compound, case, theory, strongest force attracting the CH species back towards the surface [eV/Å], CH displacement along the outward normal at peak force [Å], "θ of ejected CH (from the normal, on clearing the surface) [°]", in-plane translational energy of CH on leaving the surface [eV], internal kinetic energy of CH at the moment of escape [eV], kinetic energy of the substrate when the CH group clears the surface [eV]
"diamond(111), with one H on each top C atom", "recoil ejection of CH from the surface, individual trajectory after a 15.74 eV surface-normal kick toward the vacuum on CH as a whole, linked to the slab by 3 C–C bonds, its C located 1.10 Å below the uppermost atom, 0.88 nm² cell at 0 K", r²SCAN molecular dynamics, 12.69, 0.710, 3, 0.00, 0.04, 2.39